crystal, symmetry, method, "energy of mixing ΔE_mix (reference states: HfTeHI and HfSeHI, both in space group R3m) [meV per atom]"
Hf2TeSeH2I2, Pm, rVV10, 2.701